r²SCAN+rVV10 run on monoclinic RbTl3U2Se6 [C2/m] finished: mean Bader charge (Rb) = 0.78 e, mean Bader charge (Tl) = 0.56 e, mean Bader charge (U) = 1.95 e, mean Bader charge (Se) = -1.06 e